Computed values

r2SCAN with HSE06's shift gives amorphous Al0.55Mg0.21Si0.18Ca0.06O1.455 (remark: a learned potential made the glass) a calculated band gap energy by the Tauc method of 5.644 eV and a real part of the refractive index at 633 nm of 1.640.
r2SCAN with HSE06's shift predicts that amorphous Al0.51Zr0.28Sr0.21O1.535 (remark: a learned potential made the glass) has a calculated band gap energy by the Tauc method of 5.592 eV and a real part of the refractive index at 633 nm of 1.827.
r2SCAN with HSE06's shift predicts that amorphous Ge0.38Sb0.15Te0.47 (remark: a learned potential made the glass; this method failed a lab check: Tauc gap, between like materials) has a calculated band gap energy by the Tauc method of 0.411 eV.
r2SCAN with HSE06's shift predicts that amorphous Ge0.29Sn0.27In0.23Zn0.21O1.675 (remark: a learned potential made the glass) has a calculated band gap energy by the Tauc method of 2.623 eV and a real part of the refractive index at 633 nm of 1.979.
r2SCAN with HSE06's shift predicts that amorphous SiAlBOxNy (Si:Al:B = 61:27:12, O:N = 86:14) (remark: a learned potential made the glass) has a calculated band gap energy by the Tauc method of 6.165 eV and a real part of the refractive index at 633 nm of 1.572.
r2SCAN with HSE06's shift predicts that amorphous Al65Si22B13 oxynitride with 5% N (remark: a learned potential made the glass) has a calculated band gap energy by the Tauc method of 5.977 eV and a real part of the refractive index at 633 nm of 1.624.
r2SCAN with HSE06's shift gives amorphous AlHfOxNy (Al:Hf = 59:41, O:N = 74:26) (remark: a learned potential made the glass) a calculated band gap energy by the Tauc method of 4.141 eV and a real part of the refractive index at 633 nm of 2.046.
r2SCAN with HSE06's shift predicts that amorphous Si0.53B0.38Zn0.09O1.72 (remark: a learned potential made the glass) has a calculated band gap energy by the Tauc method of 6.463 eV and a real part of the refractive index at 633 nm of 1.501.
r2SCAN with HSE06's shift gives amorphous Al0.32Zr0.29Hf0.27Ti0.12O1.84 (remark: a learned potential made the glass) a calculated band gap energy by the Tauc method of 4.305 eV and a real part of the refractive index at 633 nm of 2.055.
r2SCAN with HSE06's shift gives amorphous SiAlOxNy (Si:Al = 78:22, O:N = 51:49) (remark: a learned potential made the glass) a calculated band gap energy by the Tauc method of 5.097 eV and a real part of the refractive index at 633 nm of 1.798.
r2SCAN with HSE06's shift predicts that amorphous SiBAlOxNy (Si:B:Al = 42:37:21, O:N = 53:47) (remark: a learned potential made the glass) has a calculated band gap energy by the Tauc method of 4.941 eV and a real part of the refractive index at 633 nm of 1.739.
r2SCAN with HSE06's shift gives amorphous Sb43Si20Te37 (remark: a learned potential made the glass; this method failed a lab check: Tauc gap, between like materials) a calculated band gap energy by the Tauc method of 0.646 eV.
r2SCAN with HSE06's shift predicts that amorphous La0.31Zr0.31Y0.2Ta0.18O1.835 (remark: a learned potential made the glass) has a calculated band gap energy by the Tauc method of 5.180 eV and a real part of the refractive index at 633 nm of 2.080.
r2SCAN with HSE06's shift gives amorphous AlSiOxNy (Al:Si = 55:45, O:N = 94:6) (remark: a learned potential made the glass) a calculated band gap energy by the Tauc method of 5.843 eV and a real part of the refractive index at 633 nm of 1.586.
r2SCAN with HSE06's shift predicts that amorphous Al59Hf41 oxide (remark: a learned potential made the glass) has a calculated band gap energy by the Tauc method of 5.808 eV and a real part of the refractive index at 633 nm of 1.876.
r2SCAN with HSE06's shift predicts that amorphous Hf0.84Al0.09Zr0.07O1.955 (remark: a learned potential made the glass) has a calculated band gap energy by the Tauc method of 5.418 eV and a real part of the refractive index at 633 nm of 2.083.
r2SCAN with HSE06's shift predicts that amorphous Pb0.49Bi0.28Ga0.23O1.255 (remark: a learned potential made the glass) has a calculated band gap energy by the Tauc method of 2.740 eV and a real part of the refractive index at 633 nm of 2.370.
r2SCAN with HSE06's shift gives amorphous Nb0.43Ti0.4La0.17O2.13 (remark: a learned potential made the glass) a calculated band gap energy by the Tauc method of 4.221 eV and a real part of the refractive index at 633 nm of 2.250.
r2SCAN with HSE06's shift gives amorphous Si41Te59 (remark: a learned potential made the glass; this method failed a lab check: Tauc gap, between like materials) a calculated band gap energy by the Tauc method of 1.181 eV.
r2SCAN with HSE06's shift gives amorphous Ga0.3Ge0.37Te0.33 (remark: a learned potential made the glass; this method failed a lab check: Tauc gap, between like materials) a calculated band gap energy by the Tauc method of 0.726 eV.
r2SCAN with HSE06's shift gives amorphous Sn0.49Al0.26Si0.16Zn0.09O1.78 (remark: a learned potential made the glass) a calculated band gap energy by the Tauc method of 3.190 eV and a real part of the refractive index at 633 nm of 1.870.
r2SCAN with HSE06's shift gives amorphous Al0.58Si0.24Zr0.18O1.71 (remark: a learned potential made the glass) a calculated band gap energy by the Tauc method of 5.537 eV and a real part of the refractive index at 633 nm of 1.733.
r2SCAN with HSE06's shift gives amorphous Ta0.54Zr0.33Bi0.13O2.205 (remark: a learned potential made the glass) a calculated band gap energy by the Tauc method of 4.605 eV and a real part of the refractive index at 633 nm of 2.170.
r2SCAN with HSE06's shift gives amorphous HfLaOxNy (Hf:La = 68:32, O:N = 51:49) (remark: a learned potential made the glass) a calculated band gap energy by the Tauc method of 3.241 eV and a real part of the refractive index at 633 nm of 2.382.